| compound | symmetry | case | method | remark | result |
|---|---|---|---|---|---|
| NbN | P-6m2 | Sn on N's site, rich limits set by the pure elements or spontaneous vacancies, ignoring other compounds | r²SCAN | not checked against measurements | dissolution energy of Sn from bulk Sn (Nb-rich) 8.78 eV; dissolution energy of Sn from bulk Sn (N-rich) 11.43 eV |
| Si at the coincidence interface of Ru(0001) with Ti(0001) | - | one solute atom per 1.01 nm², matched at 16:13 surface cells, rotated by 13.9°, Ti strained by 2.2% and 2.2% | GGA-PBEsol | the same calculation in r2SCAN missed its lab check; an idealized interface, with no sites tried inside the Ti; a lower structure may exist; the conductor would break within itself first | solute-induced change in the work of separation per solute atom in the Rice-Wang model, solute on the Ru side after fracture (negative = embrittling) -0.59 eV |
| bare Si0.5Ge0.5(100), with buckled dimers (p(2×2)) | - | C atom (bonded to 3 C) of intact adsorbed Ru(EtCp)2, coverage 0.82 per nm² | r²SCAN ΔSCF on r²SCAN+rVV10 geometries | not checked against measurements; one random arrangement of the alloy; partly dissociated, with a bond stretched by over 18% | initial-state part of the C 1s shift (relative to C bonded to 3 C and Ru in gaseous Ru(EtCp)2) 1.05 eV |
| one Cr atom on free-standing pristine monolayer 1H-MoS2, at 4% biaxial tension | - | - | HSE06+rVV10 on r²SCAN+rVV10 geometries | not checked against measurements; assumes that the spin changes freely | through-sheet diffusion barrier from where the atom lands 1.95 eV |